Simulation summary

| Formula | System | Functional | Remark | Result |
|---|---|---|---|---|
| interstitial oxygen in amorphous indium gallium zinc oxide (In:Ga:Zn = 1:2:1) | charge -2, as an oxide ion, with O bonded to Ga at 2.02 Å, Zn at 2.05 Å, In at 2.08 Å, In at 2.43 Å | r2SCAN meta-GGA | a learned potential made the glass | highest harmonic frequency from a partial Hessian of the defect atoms only 539 cm⁻¹; Bader effective charge of that O -1.29 e |
| amorphous indium gallium oxide (1:2 In:Ga) with one O replaced by Cl | charge +1, as a chloride ion, with Cl bonded to Ga at 2.25 Å, Ga at 2.39 Å | r2SCAN meta-GGA | a learned potential made the glass | highest harmonic frequency from a partial Hessian of the defect atoms only 362 cm⁻¹; Bader effective charge of that Cl -0.66 e |